Computed values

N on C's site next to a vacancy of Si in 4H-SiC (P63mc) (4H polytype, charge 0, spin 3/2, on the hexagonal site of C and the quasi-cubic site of Si, about Cs symmetry, nucleus: Si with 4 C at 1.84 to 1.89 Å, 1.84 Å from the atom with the most spin, mean of 3 alike) was studied in PBEsol on HSE06 geometries (remark: a state with opposed spins is lower; not HSE06's ground state; the isotropic part lacks core polarization), where its A$_{iso}$(²⁹Si) equals 8.23 MHz and its anisotropic HF interaction constant b for ²⁹Si (defined by A∥ = a + 2b) equals 0.05 MHz.

Within DD-PBE0 on HSE06 geometries, scandium in an interstitial position (Sc$_\text{i}$) in silicon-I (charge +2, spin 1/2, about C3v symmetry, nucleus: Si with 4 Si at 2.35 to 2.47 Å and 1 Sc at 2.77 Å, 2.77 Å from the atom with the most spin, mean of 3 alike) (remark: the isotropic part lacks core polarization) is found to have an A$_{iso}$(²⁹Si) of 5.50 MHz and an anisotropic HF interaction constant b for ²⁹Si (defined by A∥ = a + 2b) of -1.08 MHz.